crystal & symmetry & case & observed & functional & remark & result \\
\hline
orthorhombic titanium dioxide (TiO2) & Pnma & +2% biaxial strain parallel to (010) & unstrained TiO2 (anatase, I41/amd): smallest direct gap 3.5 eV & PBEsol+U & - & calculated lowest direct bandgap 3.449 eV \\
rhombohedral ordered Ge0.5Si0.5Sb & R3m & - & - & optB88-vdW & doubtful & DOS within ~0.2 eV of EF 0.071 states/eV per atom \\
trigonal Hf2Si3C5 & P3m1 & +1% biaxial strain parallel to (11-20) & - & DFT-PBEsol & - & (11-20) out-of-plane strain -0.589 % \\
cubic strontium magnesium tungstate (Sr2MgWO6) & Fm-3m & - & - & DFT-PBEsol & - & V/N 12.3 Å³ per atom \\
rhombohedral ordered Mg0.8Zn0.2O & R-3m & -1% uniaxial strain parallel to [0001] & - & DFT-PBEsol & - & elastic strain energy 0.987 meV/atom; σ_uniaxial (tensile > 0) -3.101 GPa \\
TiSiO4 & P2 & - & - & r2SCAN+D3(BJ) & doubtful & hole eff. mass (directional harmonic avg.) 3.124 m_0 \\
cubic PbVO3 & Pm-3m & nonmagnetic calculation & - & DFT (r2SCAN) & - & DOS within ~0.4 eV of EF 0.383 states/eV per atom \\
spherocobaltite (cobalt carbonate) & - & +3% uniaxial strain parallel to [0001] & - & hybrid DFT (HSE06) & - & magnetization M 0.00 μB per atom \\